Q: What does r2SCAN give for tetragonal CuMg2BS4 (I-4, no. 82)?
A: The net spin moment is 0.00 μB per atom.

Q: What does r2SCAN give for the (310) face of tetragonal Zr3P (P42/n, no. 86)?
A: The work function φ is 3.25 eV.

Q: What does RPA on RPBE's orbitals, for r2SCAN+rVV10's lowest face give for tetragonal HfIn (P4/mmm, no. 123)?
A: The surface energy in the random phase approximation is 1.49 J/m2.

Q: What does r2SCAN give for La2Ag3 (Cmcm)?
A: The bulk modulus K is 53 GPa.

Q: What does r2SCAN give for orthorhombic Fe5Ir (Cmmm, no. 65)?
A: The G-modulus is 81 GPa and the elastic modulus (E) is 215 GPa.

Q: What does r2SCAN+rVV10 give for the V_O[0] defect in monoclinic AlNbO4 (O-rich)?
A: The E_f is 6.11 eV.

Task: estimate the r2SCAN result for tetragonal V3B2 (P4/mbm, no. 127).
Answer: r2SCAN full-QHA average linear CTE at room temperature 5.4 ppm/°C and fraction of the positive contribution to thermal expansion canceled by modes with negative Grüneisen parameters at room temperature (r2SCAN) 0.00 %

Q: What does r2SCAN give for orthorhombic ZnBe2S3 (Cmc21, no. 36)?
A: The electronic contribution to the dielectric constant from r2SCAN is 5.16.

Q: What does HSE06 give for YGaN2 (Pna21)?
A: The net spin moment is 0.00 μB per atom.

Q: What does r2SCAN+rVV10 give for K2Se2O7 (C2/c)?
A: The bulk modulus K is 31 GPa.

Q: What does RPBE give for the (0001) face of rhombohedral Dy2PdZn16 (R3m, no. 160) (remark: relaxed again to a volume 8% larger than its try's)?
A: The energy of carbon adsorption with the revised Perdew–Burke–Ernzerhof (RPBE) functional is 2.35 eV.

Q: What does HSE06 give for Y11OsF36 (P1)?
A: The calculated minimum direct band gap is 3.89 eV.

Q: What does r2SCAN+U give for monoclinic V6O13 (C2/m, no. 12)?
A: The ΔH_f is -2.40 eV per atom.
Measurements on V6O13 (C2/m) find a formation enthalpy of -4456 kJ/mol (298 K).

Q: What does r2SCAN give for hexagonal ErAgPb (P-62m, no. 189)?
A: The bulk modulus K is 76 GPa.

Q: What does r2SCAN give for tetragonal RbAg5Se3 (P4/nbm, no. 125)?
A: The net spin moment is 0.00 μB per atom.

Q: What does r2SCAN give for the (111) face of tetragonal Hf2N (P42/mnm, no. 136) (remark: on the Hf3N side of (111), next to Hf)?
A: The r2SCAN activation energy for dissociation of adsorbed N2 is 0.27 eV and the dissociative chemisorption energy of N2 with fragments on neighbouring sites at the r²SCAN level is -6.10 eV.